Compound  Space group  Case  Theory  Remark  Result
InAu2  P6_3/mmc, no. 194  -  PBEsol  -  electronic DOS in a window of about ±0.2 eV centered on the Fermi energy 0.278 states/eV per atom
V4C3N  Pm-3m  -  PBEsol  -  electronic DOS in a window of about ±0.2 eV centered on the Fermi energy 0.577 states/eV per atom
Ni3Fe3C2  C2, no. 5  -4.5% uniaxial strain along [001], other dimensions held  PBE  -  electronic DOS in a window of about ±0.2 eV centered on the Fermi energy 0.742 states/eV per atom; spin polarization near the Fermi level -29.41 %; largest single-site spin moment (m_max) 2.071 μB
ReNbS2Se2  P-6m2, no. 187  -  r2SCAN+D3(BJ)  -  electronic DOS in a window of about ±0.2 eV centered on the Fermi energy 0.679 states/eV per atom
SnAlMg6  P-6m2, no. 187  -  rev-vdW-DF2  -  electronic DOS in a window of about ±0.2 eV centered on the Fermi energy 0.375 states/eV per atom
Ni4Co3Cu3  P4mm, no. 99  -  PBE  -  electronic DOS in a window of about ±0.2 eV centered on the Fermi energy 0.991 states/eV per atom; spin polarization near the Fermi level -55.67 %; largest single-site spin moment (m_max) 1.704 μB
Ge2SiC  Pmm2, no. 25  at 3 GPa  GFN1-xTB (tight binding)  -  electronic DOS in a window of about ±0.2 eV centered on the Fermi energy 0.299 states/eV per atom
PbTiPBr  -  2D sheet  PBE  -  electronic DOS in a window of about ±0.2 eV centered on the Fermi energy 0.713 states/eV per atom; spin polarization near the Fermi level 28.62 %; largest single-site spin moment (m_max) 0.399 μB
CdGe2Te3  P-3m1, no. 164  -  PBE  doubtful  electronic DOS in a window of about ±0.2 eV centered on the Fermi energy 0.095 states/eV per atom
Ta4GeC3  P-43m, no. 215  -  LDA (VWN)  -  electronic DOS in a window of about ±0.2 eV centered on the Fermi energy 0.363 states/eV per atom
ZnAgPt2  Pmmm, no. 47  -  r2SCAN  -  electronic DOS in a window of about ±0.2 eV centered on the Fermi energy 0.315 states/eV per atom; average Fermi velocity 8.599 10⁵ m/s
NaTl-type LiCd  Fd-3m  -  PBEsol  -  electronic DOS in a window of about ±0.2 eV centered on the Fermi energy 0.326 states/eV per atom; average Fermi velocity 10.40 10⁵ m/s; Hill shear modulus 18.83 GPa; aggregate Young's modulus Y (VRH) 49.22 GPa; C11 50.83 GPa; C12 38.35 GPa
Nb3Co  Pm-3n  -  r2SCAN  -  electronic DOS in a window of about ±0.2 eV centered on the Fermi energy 0.730 states/eV per atom
orthorhombic NiGe  Pnma, no. 62  -  LAK  -  electronic DOS in a window of about ±0.2 eV centered on the Fermi energy 0.274 states/eV per atom
Sn3InAu  Cc, no. 9  -1.5% uniaxial strain along [001]  r2SCAN  -  electronic DOS in a window of about ±0.2 eV centered on the Fermi energy 0.390 states/eV per atom; strain energy per atom 0.872 meV/atom; uniaxial stress σ (positive in tension) -0.689 GPa
CuO  P4_2/mmc, no. 131  +2% uniaxial strain along [100]  PBEsol  -  electronic DOS in a window of about ±0.2 eV centered on the Fermi energy 0.538 states/eV per atom; average Fermi velocity 3.063 10⁵ m/s; strain energy per atom 1.768 meV/atom; uniaxial stress σ (positive in tension) 3.043 GPa
V2CN  R-3m, no. 166  -  PBE  -  electronic DOS in a window of about ±0.2 eV centered on the Fermi energy 0.564 states/eV per atom; average Fermi velocity 3.783 10⁵ m/s
B2 NbRu  Pm-3m, no. 221  -  PBE  -  electronic DOS in a window of about ±0.2 eV centered on the Fermi energy 1.619 states/eV per atom; average Fermi velocity 3.278 10⁵ m/s
RuSi2  Fm-3m, no. 225  on the lattice of CoSi2  PBEsol  -  electronic DOS in a window of about ±0.2 eV centered on the Fermi energy 0.597 states/eV per atom; average Fermi velocity 6.539 10⁵ m/s
CuLi2As  Fm-3m, no. 225  -  r2SCAN  -  electronic DOS in a window of about ±0.2 eV centered on the Fermi energy 0.272 states/eV per atom; average Fermi velocity 5.549 10⁵ m/s
Al3CuPtTi  Amm2, no. 38  at 6 GPa  PBE  -  electronic DOS in a window of about ±0.2 eV centered on the Fermi energy 0.447 states/eV per atom
Pt3TiSi3Ge  Pm, no. 6  +2% uniaxial strain along [010], other dimensions held  PBEsol  -  electronic DOS in a window of about ±0.2 eV centered on the Fermi energy 0.543 states/eV per atom
PtNi3GeSi3  Pm  +2% biaxial strain in the (010) plane, other dimensions held  PBE  -  electronic DOS in a window of about ±0.2 eV centered on the Fermi energy 0.335 states/eV per atom; strain energy per atom 11.03 meV/atom; average in-plane stress (σ_xx + σ_yy)/2 (tensile > 0) 6.321 GPa
Mo3WTe8  -  sheet  rev-vdW-DF2  -  electronic DOS in a window of about ±0.2 eV centered on the Fermi energy 0.198 states/eV per atom
VWO4  I-4m2, no. 119  started as I-4m2  PBE  -  electronic DOS in a window of about ±0.2 eV centered on the Fermi energy 0.514 states/eV per atom; spin polarization near the Fermi level 77.40 %; largest single-site spin moment (m_max) 2.020 μB
SnMn2CoO6  R3, no. 146  -  PBE  -  electronic DOS in a window of about ±0.2 eV centered on the Fermi energy 0.420 states/eV per atom; spin polarization near the Fermi level 99.99 %; largest single-site spin moment (m_max) 3.963 μB
Sn2VSe6  P-3m1, no. 164  +1.12% shear strain between [1-100] and [0001]  PBE+D3(BJ)  -  electronic DOS in a window of about ±0.2 eV centered on the Fermi energy 0.365 states/eV per atom; spin polarization near the Fermi level 69.04 %; largest single-site spin moment (m_max) 1.450 μB; strain energy per atom 0.109 meV/atom; shear stress σ_s 0.132 GPa
IrMo  P-3m1, no. 164  -  LDA (VWN)  -  electronic DOS in a window of about ±0.2 eV centered on the Fermi energy 0.801 states/eV per atom; average Fermi velocity 4.853 10⁵ m/s
SnCdO2  P4/nmm, no. 129  on the lattice of MgSnO2  r2SCAN+rVV10  -  electronic DOS in a window of about ±0.2 eV centered on the Fermi energy 0.165 states/eV per atom
RuNbSe4  P-6m2  -  PBE  -  electronic DOS in a window of about ±0.2 eV centered on the Fermi energy 0.802 states/eV per atom
ThPtPb  P-62m  on the lattice of ThCoPb  r2SCAN+rVV10  -  electronic DOS in a window of about ±0.2 eV centered on the Fermi energy 0.788 states/eV per atom
rock-salt TiC  Fm-3m  -  RPBE  -  electronic DOS in a window of about ±0.2 eV centered on the Fermi energy 0.150 states/eV per atom; average Fermi velocity 5.743 10⁵ m/s